With GGA-PBEsol, we obtain for orthorhombic Ca2Ir2In in Immm, #71 an average volume per atom of 21 Å³ per atom.

Calculations on monoclinic SrHf3S6 in C2/m, #12 with r²SCAN+rVV10 yield an average volume per atom of 24 Å³ per atom.

With r²SCAN, we obtain for orthorhombic AlOF in Cmcm, #63 an average volume per atom of 10 Å³ per atom.

With GGA-PBEsol, we obtain for rhombohedral ScMg9N2 in R3m, #160 an average volume per atom of 19 Å³ per atom.

With r²SCAN+rVV10, we obtain for monoclinic AgTe7 in C2, #5 an average volume per atom of 33 Å³ per atom.

Calculations on WReS3Br in P-1 with r²SCAN+rVV10 yield an average volume per atom of 20 Å³ per atom.

With r²SCAN, we obtain for rhombohedral Zr2BeBC2 in R-3m, #166 an average volume per atom of 11 Å³ per atom.

With r²SCAN, we obtain for trigonal MoGeSi in P3212, #153 an average volume per atom of 14 Å³ per atom.

With PBE0, we obtain for triclinic Mg2Ti3O8 in P-1, #2 an average volume per atom of 10 Å³ per atom.

With r²SCAN, we obtain for hexagonal SrHg4Cd in P-6, #174 an average volume per atom of 26 Å³ per atom.

With r²SCAN, we obtain for tetragonal ScCuAl4 in I4/mmm, #139 an average volume per atom of 16 Å³ per atom.

Calculations on tetragonal Ba8O7 in P4/mmm, #123 with r²SCAN+rVV10 yield an average volume per atom of 23 Å³ per atom.